1. Al2PAs [R3m]: r2SCAN calculated electronic band gap 1.74 eV
2. Ga8TeSe7 [P3m1], +0.5% [11-20] uniaxial strain: PBE+D3(BJ) calculated electronic band gap 0.50 eV
3. GeSi5N8 [Pm], biaxially strained by +1.5% in the (001) plane, cell otherwise fixed: AM05 calculated electronic band gap 3.62 eV
4. Cd6S3Se2Te [Cm], +0.5% [100] uniaxial strain: HSE06@PBE calculated electronic band gap 1.20 eV